DFT results

cubic ScN, (001) surface plane, t$_{film}$ = 6.8 Å / PBE / IP 3.51 eV
AlGaAsSb (R3m, no. 160), (11$\bar{2}$0) surface plane, t$_{film}$ = 8.3 Å / PBEsol / IP 4.92 eV